{"formula": "Mo4 Ta1 W5", "sg": "P4/mmm", "case": "(110)-oriented surface, 6.7 Å thin film", "xc": "HSE06", "density of states within about 0.2 eV of the Fermi level [states/eV per atom]": 0.774}
{"formula": "CsAlSe2", "sg": "C2/c", "case": "(001) surface, 11.1 Å film", "xc": "LDA", "electron affinity [eV]": 2.9}
{"formula": "Ba1 Ca1 In1 Zn1", "sg": "F-43m", "case": "(110)-oriented surface, 5.5 Å thin film", "xc": "r²SCAN", "surface energy [J/m²]": 0.4}
{"formula": "D022 VPt3", "sg": "I4/mmm", "case": "(100)-oriented surface, 3.8 Å thin film", "xc": "PBEsol", "density of states within about 0.2 eV of the Fermi level [states/eV per atom]": 1.267, "spin polarisation near the Fermi level [%]": 20.06, "largest spin moment on one atom [μB]": 0.510}
{"formula": "ordered In0.5Ga0.5Te0.5S2.5", "sg": "P1", "xc": "r²SCAN", "remark": "doubtful: the cell and its end members may not have kept one structure", "energy of mixing from In2TeS5 and Ga2TeS5 in the P1 structure [meV/atom]": -0.852}
{"formula": "Ag2 O3", "sg": "Fdd2", "case": "Ag-site Hf (HfAg), substituted fraction x = 1/12", "xc": "r2SCAN+rVV10+SOC", "remark": "doubtful: it includes the strain energy of another functional's geometry", "substitution energy [eV]": -10.1}
{"formula": "Al5 Mo2 Ru1", "sg": "P4/mmm", "case": "Ru-site Fe (FeRu), substituted fraction x = 1/4", "xc": "PBEsol", "substitution energy [eV]": -0.4}
{"formula": "HfTe3", "sg": "P21/m", "case": "Sn substituting for Hf, 12.5% Sn", "xc": "rVV10", "remark": "doubtful", "density of states within about 0.4 eV of the Fermi level [states/eV per atom]": 0.438}
{"formula": "Cd1 Pb2 S1 Te2", "sg": "P-3m1", "case": "neutral antisite Te on the Cd sublattice (TeCd), supercell size: 24 atoms", "xc": "r²SCAN", "remark": "doubtful", "net spin moment of the cell [μB]": 0.335, "largest spin moment on one atom [μB]": 0.104}
{"formula": "Ba2 La1 O6 Ru1", "sg": "P-1", "case": "La-site Ra (RaLa), substituted fraction x = 1/4", "xc": "N12", "remark": "not the ground state; doubtful: differences from other cells or methods may come from unequal k-meshes, smearings or other settings", "largest spin moment on one atom [μB]": 1.809}
{"formula": "Bi2 Mg1 Zr6", "sg": "P31m", "case": "neutral missing Bi atom (VBi), supercell size: 27 atoms", "xc": "LDA", "density of states within about 0.4 eV of the Fermi level [states/eV per atom]": 1.044}
{"formula": "Al2 As6 B1 Ga3", "sg": "P3m1", "case": "neutral missing As atom (VAs) (site 2 of 6), supercell size: 48 atoms", "xc": "vdW-DF2", "remark": "doubtful: the moment doesn't fit the electron count, so bands are partly filled on this k-mesh", "net spin moment of the cell [μB]": 0.766, "largest spin moment on one atom [μB]": 0.035}
{"formula": "Ga1 Pb1 V4", "sg": "P4/mmm", "xc": "MS-PBEl", "density of states within about 0.4 eV of the Fermi level [states/eV per atom]": 0.742}
{"formula": "Bi1 Br5 Cd1 Cl1 Rb1", "sg": "P1", "xc": "PBEsol", "remark": "doubtful", "hole mass (harmonic mean over directions) [m_e]": 5.219}
{"formula": "Mn1 Ti1 W2", "sg": "F-43m", "case": "(110)-oriented surface, 6.5 Å thin film", "xc": "BLYP", "magnetic moment [μB per atom]": 0.3}
{"formula": "Mo1 N2 Ti3", "sg": "C2/m", "case": "(110)-oriented surface, 11.3 Å thin film", "xc": "HSEsol", "remark": "doubtful: it includes the strain energy of another functional's geometry", "surface energy [J/m²]": 2.8}